Computed values

Task: estimate the r²SCAN+rVV10 result for monolayer α-In2Se3-type Al2SSe2 whose planes run S, Al, Se, Al, Se from the bottom (top-tetrahedral reversed form strained to the lattice of the bottom-tetrahedral polar form) (remark: not checked against measurements).
Answer: vacuum-aligned VBM (top-side vacuum, at fractional distance 0.12 from Γ to M) -5.010 eV and conduction band minimum at M relative to the top vacuum level -2.817 eV

Q: What does r²SCAN ΔSCF on r²SCAN+rVV10 geometries give for an O atom (in C4H10AlO; bonded to C and Al) of the adsorbed product of the step Si-H* + AlMe2(OiPr) → Si-AlMe(OiPr)* + CH4 on dimerized (100) surface of Si0.5Ge0.5 with (2×1) periodicity and one hydrogen atom adsorbed on each dimer atom (coverage = 0.82/nm2) (remark: not checked against measurements; one random arrangement of the alloy; the product may have lower forms)?
A: The O 1s core-electron binding energy shift (ΔCEBE) from O bonded to both C and Al in an isolated (CH3)2AlOCH(CH3)2 molecule is -1.05 eV, the initial-state part of the O 1s shift (relative to O bonded to C and Al in gaseous AlMe2(OiPr)) is 0.46 eV and the final-state (screening) part of the O 1s shift (relative to O bonded to C and Al in gaseous AlMe2(OiPr)) is -1.51 eV.